DFT results

- Al2Ti2GeO9 (R-3c), temperature: 300: Boltzmann equation in the hybrid HSE06 orientation-averaged phonon thermal conductivity at room temperature calculated with the HSE06 hybrid functional 10.3 W m-1 K-1, κ_L along the lowest-κ direction at room temperature (HSE06, BTE) 10.14 W m-1 K-1, HSE06 Boltzmann-transport lattice thermal conductivity anisotropy (highest/lowest direction) at room temperature 1.02, average phonon linewidth as a percentage of frequency at room temperature from a BTE calculation at the HSE06 level 1.46 %, κ_C/(κ_P + κ_C) at room temperature (phonon BTE, HSE06) 8.48 %
- GaGe4As (P3m1): r²SCAN calculated band gap 0.5 eV
- TiNb3S8 (P2/m): vdW-DF-cx V/N 19 A^3/atom
- NaMoSbO4F2 (P-421m): r2SCAN+rVV10 formation enthalpy -2.2 eV atom⁻¹
- ZrPb2Ba2O6 (R-3): r²SCAN shear modulus G 13 GPa, Young's modulus E 34 GPa
- Co3YO6 (Cmcm): r²SCAN shear modulus G 85 GPa, Young's modulus E 219 GPa
- ScHf2NbN4 (Cmmm): r²SCAN formation enthalpy -1.8 eV atom⁻¹
- chalcopyrite MgSiP2, (116)-oriented surface: r²SCAN surface energy per unit area 1.1 J/m2
- ZrPbTl2Se4 (I-42m): r2SCAN+rVV10 formation enthalpy -0.8 eV atom⁻¹
- ErCsO2 (I-42d): r²SCAN K_0 43 GPa
- Zn8Hg9Ca2 (R-3m), (0001)-oriented surface: r²SCAN surface energy per unit area 0.5 J/m2
- Mg3Se4 (P21212): r2SCAN+rVV10 calculated band gap 1.9 eV
- Be4HgTe4 (R3m), temperature: 300: r²SCAN κ_L along c at room temperature (r2SCAN-BTE) 3.98 W m-1 K-1
- spinel In2MgO4, wavelength: 266, thickness: 1200, diameter: 40, bias: 3, gap: HSE06, bands: semilocal: a photodiode's simulation (drift-diffusion, with HSE06's gap and AMSET on r2SCAN's bands) bandwidth (BW) as a photodiode 21.45 GHz, QE at 266 nm 100 %, efficiency-bandwidth product 21.45 GHz, J_sat 2222.4 A/cm²
- ScAl3O6 (R3), (2-1-13) surface: r²SCAN surface energy per unit area 1.9 J/m2
- Ta5Se2 (I4/mmm): r2SCAN, from the optical spectrum ω_p,intra 3.73 eV